DFT results

Al1 N5 Sc3 Y1 (Cm, monoclinic) / r²SCAN / lattice constant a 10.57 Å / lattice constant b 3.192 Å / lattice constant c 7.830 Å
InAl2BSb4 (R3m), (11-20) surface, 4.2 Å film / r²SCAN (remark: doubtful: it includes the strain energy of another functional's geometry) / surface energy 0.36 J/m2